{"formula": "tetragonal Ti2ZrScP2", "sg": "No. 107", "xc": "HSE12s", "density of electronic states g(E) within roughly 0.4 eV on either side of the Fermi level [states/eV per atom]": 0.548}
{"formula": "orthorhombic PtRu6Ta5(010) surface", "sg": "No. 71", "case": "d_slab = 10.2 Å", "xc": "optB88-vdW", "density of electronic states g(E) within roughly 0.2 eV on either side of the Fermi level [states/eV per atom]": 0.597}
{"formula": "orthorhombic Al2GaCa", "sg": "No. 62", "xc": "DFT-PBEsol", "remark": "without LO-TO splitting", "highest optical phonon frequency at Γ [cm^-1]": 365}
{"formula": "monoclinic Zn2Hg2STe3(010) surface", "sg": "No. 8", "case": "d_slab = 10.8 Å", "xc": "DFT (LDA)", "remark": "doubtful: it includes the strain energy of another functional's geometry", "surface energy γ [J m⁻²]": 0.27}
{"formula": "tetragonal NiPt2Co2Fe5", "sg": "No. 99", "xc": "r²SCAN+rVV10", "net spin moment [μB per atom]": 2.08}
{"formula": "orthorhombic PbSnSi6C4Ge4", "sg": "No. 38", "xc": "DFT-r2SCAN", "density of electronic states g(E) within roughly 0.4 eV on either side of the Fermi level [states/eV per atom]": 0.228, "E_mix (ref. SnSi3C2Ge2 and PbSi3C2Ge2, both Fmm2) [meV per atom]": 0.725}
{"formula": "tetragonal Pd2Ca3", "sg": "No. 127", "case": "neutral boron at an interstitial site (B_i), 30-atom host supercell, Ca-rich regime", "xc": "MACE-MPA-0 (machine-learned potential)", "formation energy [eV]": 1.24}
{"formula": "CdAt2", "case": "sheet", "xc": "DFT-r2SCAN", "CBM depth below vacuum [eV]": 3.72}
{"formula": "monoclinic AlSc7N8", "sg": "No. 10", "case": "neutral missing nitrogen atom (V_N) (site 1 of 4), 32-atom cell, μi = μi(pure element)", "xc": "DFT-PBEsol", "formation energy [eV]": 3.68}
{"formula": "Ta4Pt5Zn", "sg": "P4/mmm", "case": "(101) surface, 5.6 Å film", "xc": "DFT-r2SCAN", "remark": "doubtful", "density of electronic states g(E) within roughly 0.2 eV on either side of the Fermi level [states/eV per atom]": 0.716}
{"formula": "rhombohedral AgPt2B", "sg": "No. 160", "xc": "r²SCAN+rVV10", "remark": "doubtful: it includes the strain energy of another functional's geometry", "E_f [eV/atom]": -0.10}
{"formula": "rhombohedral Zn3Cu2Rh2", "sg": "No. 166", "xc": "DFT-PBEsol", "V/N [Å3/atom]": 12.7}